{"compound": "V5Co", "space_group": "No. 65", "method": "PBEsol", "E_f [eV per atom]": -0.11}